According to r2SCAN, antipolar orthorhombic ZrO2 (space group Pbca) in which lanthanum substitutes for 3.12% of the cations and hydrogen for 1.56% of the anions (stress-free, one quasi-random Zr31LaO63H cell) (remark: not checked against measurements) has a shortest cell edge in the pseudocubic setting of 5.063 Å, an intermediate edge length of the pseudocubic cell of 5.117 Å and a longest edge of the pseudocubic cell of 5.279 Å. According to r2SCAN, antipolar orthorhombic (Pbca) ZrO2 with La on 3.12% of the cation sites, Sc on 3.12% of the cation sites and compensating vacancies on 1.56% of the O sites (stress-free, one quasi-random Zr30LaScO63 cell) (remark: not checked against measurements) has a shortest cell edge in the pseudocubic setting of 5.053 Å, an intermediate edge length of the pseudocubic cell of 5.122 Å and a longest edge of the pseudocubic cell of 5.279 Å. At the PBEsol level, monoclinic (P21/c) Hf0.75Zr0.25O2 with Sc on 12.5% of the cation sites and compensating vacancies on 3.12% of the O sites (stress-free, one quasi-random Hf21Zr7Sc4O62 cell) (remark: not checked against measurements) shows a shortest cell edge in the pseudocubic setting of 5.123 Å, an intermediate edge length of the pseudocubic cell of 5.164 Å and a longest edge of the pseudocubic cell of 5.275 Å. At the PBEsol level, antipolar orthorhombic (Pbca) ZrO2 with La on 6.25% of the cation sites and Nb on 6.25% of the cation sites (clamped to the polar phase's (001) plane at 0% biaxial strain, in its own lowest orientation, one quasi-random Zr28La2Nb2O64 cell) (remark: not checked against measurements) shows a shortest cell edge in the pseudocubic setting of 5.057 Å, an intermediate edge length of the pseudocubic cell of 5.086 Å and a longest edge of the pseudocubic cell of 5.278 Å. According to PBEsol, orthorhombic antipolar Hf0.5Zr0.5O2 (space group No. 61, Pbca) containing strontium on 3.12% and tungsten on 3.12% of its cation sites (stress-free, one quasi-random Hf15Zr15SrWO64 cell) (remark: not checked against measurements) has a shortest cell edge in the pseudocubic setting of 5.019 Å, an intermediate edge length of the pseudocubic cell of 5.073 Å and a longest edge of the pseudocubic cell of 5.239 Å. At the PBEsol level, lutetium-doped Hf0.5Zr0.5O2 in the polar Pca2_1 phase, Lu on 6.25% of cation sites with compensating V_O on 1.56% of O sites (clamped to the polar phase's (001) plane at +2% biaxial strain, in its own lowest orientation, one quasi-random Hf15Zr15Lu2O63 cell) (remark: not checked against measurements) shows a shortest cell edge in the pseudocubic setting of 4.985 Å, an intermediate edge length of the pseudocubic cell of 5.146 Å and a longest edge of the pseudocubic cell of 5.353 Å. At the LDA level, beryllium-doped HfO2, antipolar orthorhombic phase (Pbca), 3.12% of cation sites doped, 1.56% of oxygen sites vacant as compensation (clamped to the polar phase's (111) plane at 0% biaxial strain, in its own lowest orientation, one quasi-random Hf31BeO63 cell) (remark: not checked against measurements) shows a shortest cell edge in the pseudocubic setting of 4.971 Å, an intermediate edge length of the pseudocubic cell of 4.987 Å and a longest edge of the pseudocubic cell of 5.180 Å. At the LDA level, scandium-doped HfO2 in the polar Pca2_1 phase, Sc on 6.25% of cation sites with compensating V_O on 1.56% of O sites (clamped to the polar phase's (111) plane at 0% biaxial strain, in its own lowest orientation, one quasi-random Hf30Sc2O63 cell) (remark: not checked against measurements) shows a shortest cell edge in the pseudocubic setting of 4.982 Å, an intermediate edge length of the pseudocubic cell of 5.008 Å and a longest edge of the pseudocubic cell of 5.172 Å. At the PBEsol level, ZrO2 in the tetragonal P42/nmc phase with 6.25% tin substitution on the cation sublattice (clamped to the polar phase's (111) plane at 0% biaxial strain, in its own lowest orientation, one quasi-random Zr30Sn2O64 cell) (remark: not checked against measurements) shows a shortest cell edge in the pseudocubic setting of 5.068 Å, an intermediate edge length of the pseudocubic cell of 5.072 Å and a longest edge of the pseudocubic cell of 5.205 Å. According to r2SCAN, antipolar orthorhombic (Pbca) ZrO2 with Ba on 6.25% of the cation sites and compensating vacancies on 3.12% of the O sites (clamped to the polar phase's (111) plane at 0% biaxial strain, in its own lowest orientation, one quasi-random Zr30Ba2O62 cell) (remark: not checked against measurements) has a shortest cell edge in the pseudocubic setting of 5.050 Å, an intermediate edge length of the pseudocubic cell of 5.174 Å and a longest edge of the pseudocubic cell of 5.328 Å. According to LDA, antipolar orthorhombic (Pbca) Hf0.5Zr0.5O2 with La on 6.25% of the cation sites and W on 3.12% of the cation sites (stress-free, one quasi-random Zr15Hf14La2WO64 cell) (remark: not checked against measurements) has a shortest cell edge in the pseudocubic setting of 5.008 Å, an intermediate edge length of the pseudocubic cell of 5.053 Å and a longest edge of the pseudocubic cell of 5.214 Å. At the LDA level, Al/H co-substituted tetragonal Hf0.5Zr0.5O2 of space group P42/nmc, with Al on 3.12% of cation sites and H on 1.56% of anion sites (stress-free, one quasi-random Zr16Hf15AlO63H cell) (remark: not checked against measurements) shows a shortest cell edge in the pseudocubic setting of 5.008 Å, an intermediate edge length of the pseudocubic cell of 5.010 Å and a longest edge of the pseudocubic cell of 5.090 Å. At the r2SCAN level, vacancy-compensated N-doped ZrO2 in the antipolar Pbca phase (anion sites 3.12% N, O sites 1.56% vacant) (clamped to the polar phase's (111) plane at +2% biaxial strain, in its own lowest orientation, Zr32O61N2 cell) (remark: not checked against measurements) shows a shortest cell edge in the pseudocubic setting of 5.100 Å, an intermediate edge length of the pseudocubic cell of 5.162 Å and a longest edge of the pseudocubic cell of 5.309 Å. According to PBEsol, lutetium-doped ZrO2, antipolar orthorhombic phase (Pbca), 6.25% of cation sites doped, 1.56% of oxygen sites vacant as compensation (clamped to the polar phase's (001) plane at -2% biaxial strain, in its own lowest orientation, one quasi-random Zr30Lu2O63 cell) (remark: not checked against measurements) has a shortest cell edge in the pseudocubic setting of 4.960 Å, an intermediate edge length of the pseudocubic cell of 5.155 Å and a longest edge of the pseudocubic cell of 5.265 Å. According to HSE06, monoclinic (P21/c) HfO2 with Se on 1.56% of the anion sites (stress-free, Hf32O63Se cell) (remark: not checked against measurements) has a shortest cell edge in the pseudocubic setting of 5.140 Å, an intermediate edge length of the pseudocubic cell of 5.219 Å and a longest edge of the pseudocubic cell of 5.275 Å. According to PBEsol, polar orthorhombic (Pca21) HfO2 with La on 6.25% of the cation sites and compensating vacancies on 1.56% of the O sites (clamped to the polar phase's (111) plane at +1% biaxial strain, in its own lowest orientation, one quasi-random Hf30La2O63 cell) (remark: not checked against measurements) has a shortest cell edge in the pseudocubic setting of 5.066 Å, an intermediate edge length of the pseudocubic cell of 5.107 Å and a longest edge of the pseudocubic cell of 5.278 Å.